DFT results

single Re atom on freestanding InSe monolayer with one Se vacancy in the top Se layer, at its energetically most favourable site | r²SCAN+rVV10 | z coordinate relative to the sheet's mid-plane: 0.01 Å | Bader charge of Re: -0.48 e | Hirshfeld spin moment of Re: 0.74 Bohr magnetons | total magnetic moment: 1 Bohr magnetons | minimum Re–In separation: 2.63 Å | minimum Re–Se separation: 2.80 Å
one Sr adatom on free-standing monolayer h-BN with a Stone-Wales defect, adsorbed from above | r²SCAN+rVV10 (remark: this method missed its lab check; the atom heals the defect) | z coordinate relative to the sheet's mid-plane: 2.24 Å
one Li atom on free-standing monolayer 1H-MoS2 with one S vacancy in the upper face, at 6% biaxial tension, where it lands from above | r²SCAN+rVV10 (remark: this method missed its lab check) | z coordinate relative to the sheet's mid-plane: 2.45 Å
one W atom on free-standing monolayer 1H-MoS2 with one S vacancy in the top face, under 6% biaxial tensile strain, at the first-order saddle point of the penetration path | r²SCAN+rVV10 | z coordinate relative to the sheet's mid-plane: -1.12 Å | Bader charge of W: 0.96 e | Hirshfeld spin moment of W: 0.31 Bohr magnetons | total magnetic moment: 2 Bohr magnetons
single Ca atom on free-standing ML 1H-WSe2 with an in-plane Se divacancy, both vacancies in the top face at adjacent sites, at the first-order saddle point of the penetration path | r²SCAN+rVV10 | z coordinate relative to the sheet's mid-plane: -1.58 Å | Bader charge of Ca: 1.34 e | Hirshfeld spin moment of Ca: 0.13 Bohr magnetons | total magnetic moment: 2 Bohr magnetons | minimum Ca–Se separation: 2.54 Å | minimum Ca–W separation: 2.90 Å
system of one O atom and an unsupported 1H-WSe2 monolayer with one vacant Se site in its upper face, arriving from the lower side, at its landing site | r²SCAN+rVV10 | signed height above the sheet's mid-plane: -3.30 Å | Bader charge on O: -0.93 e | site-projected magnetic moment of O inside its PAW sphere: 0.00 Bohr magnetons | distance from the guest O to the nearest Se atom in the sheet: 1.66 Å | maximum displacement of the membrane atoms: 0.20 Å | total spin magnetic moment: 0.00 Bohr magnetons
one Y atom on free-standing monolayer 1H-MoSe2 with a vacancy of one Mo and three of its Se neighbours (cut from the upper face), at its deepest site | r²SCAN+rVV10 | z coordinate relative to the sheet's mid-plane: 0.47 Å | Bader charge of Y: 1.66 e | Hirshfeld spin moment of Y: 0.08 Bohr magnetons | total magnetic moment: 1 Bohr magnetons | minimum Y–Se separation: 2.84 Å | minimum Y–Mo separation: 3.31 Å
one Sr atom on free-standing monolayer 1T-PtSe2 with one Se vacancy in the upper face, where it lands from below | r²SCAN+rVV10 (remark: this method missed its lab check) | z coordinate relative to the sheet's mid-plane: -2.97 Å